r²SCAN gives BaCaSeTe (P21/m) a mean atomic volume of 34.5 Å³ per atom.
r²SCAN+D3(BJ) gives Hf2Sn2S2Se5Te (P3m1) (2 + 2 superlattice) a mean atomic volume of 25.6 Å³ per atom.